DFT results

r2SCAN+rVV10 predicts that Sr3Pd4Sb4 (Pmmm) has an unscreened intraband plasma energy of 3.30 eV, a minimum unscreened plasma energy over polarizations of 2.96 eV, a lowest bulk plasmon energy of 12.74 eV, a fraction of incident sunlight absorbed by an opaque specimen of 55 %, a VLT (10 nm film) of 43 % and a bandwidth of hyperbolic dispersion of 0.00 eV.
r²SCAN gives WNb2Si6 (No. 21) an unscreened intraband plasma energy of 2.82 eV, a minimum unscreened plasma energy over polarizations of 2.24 eV, a lowest bulk plasmon energy of 21.05 eV, a fraction of incident sunlight absorbed by an opaque specimen of 51 %, a VLT (10 nm film) of 16 % and a bandwidth of hyperbolic dispersion of 0.00 eV.
r²SCAN predicts that Ru2SrGeP (No. 107) has an unscreened intraband plasma energy of 3.94 eV, a minimum unscreened plasma energy over polarizations of 3.62 eV, a lowest bulk plasmon energy of 15.60 eV, a fraction of incident sunlight absorbed by an opaque specimen of 54 %, a VLT (10 nm film) of 35 % and a bandwidth of hyperbolic dispersion of 0.00 eV.
r²SCAN predicts that InPdSr (No. 57) has an unscreened intraband plasma energy of 3.45 eV, a minimum unscreened plasma energy over polarizations of 1.61 eV, a lowest bulk plasmon energy of 9.96 eV, a localised surface plasmon Q factor (−ε1/ε2) for 633 nm light of 0.54, a fraction of incident sunlight absorbed by an opaque specimen of 37 % and a VLT (10 nm film) of 33 %.